Calculated properties

PBEsol gives monoclinic LaBrCl₂ (space group Pm, #6) (remark: doubtful) an electron effective mass of 4.22 m_e.

r2SCAN+D3(BJ) gives a 2D sheet of Ga₄TeSeS₂ (+2% biaxial strain in its plane) an electron effective mass of 0.20 m_e.

mBJ gives MgZnO2 (space group Pmn21) (+3% uniaxial strain along [010]) an electron effective mass of 0.42 m_e.

PBE+D3(BJ) gives monoclinic Al₂BiBr (space group Cm, #8) (remark: doubtful: the gap is so narrow that the bands may be inverted) an electron effective mass of 0.21 m_e.

r2SCAN predicts that Y2TlGaO6 (space group R3) has an electron effective mass of 0.39 m_e.

GLLB-SC predicts that rhombohedral Al₂PSb (space group R3m, #160) (-1% uniaxial strain along [0001]) (remark: doubtful) has an electron effective mass of 0.19 m_e.

r2SCAN+rVV10 predicts that trigonal SnGeS₄ (space group P3̄m1, #164) has an electron effective mass of 0.40 m_e.

PBEsol gives TaNbV2O10 (space group P4) (+1.12% shear strain between [100] and [001]) (remark: doubtful) an electron effective mass of 0.94 m_e.

GLLB-SC predicts that trigonal TiSiC₂ (space group P3m1, #156) has an electron effective mass of 1.01 m_e.

PBEsol gives tetragonal Ba₂ZrTiO₆ (space group P4/mmm, #123) (-1.5% uniaxial strain along [110]) (remark: doubtful) an electron effective mass of 0.66 m_e.

WC gives rhombohedral Li₂TaSbO₆ (space group R3̄, #148) an electron effective mass of 0.64 m_e.

PBE+D3(BJ) predicts that monoclinic W₄Se₇Te (space group Cm, #8) (+0.8% uniaxial strain along [010]) (remark: doubtful) has an electron effective mass of 0.48 m_e.

AM05 gives trigonal Ga₂AlPAs₂ (space group P3m1, #156) an electron effective mass of 0.07 m_e.

PBEsol gives monoclinic CdAl₄O₇ (space group C2/c, #15) (-1.2% uniaxial strain along [100]) an electron effective mass of 0.39 m_e.

mBJ predicts that CdZnGeO4 (space group Imma) has an electron effective mass of 0.33 m_e.

PBEsol gives monoclinic SiGe₅N₈ (space group Cc, #9) (-1.6% biaxial strain in the (001) plane) an electron effective mass of 0.31 m_e.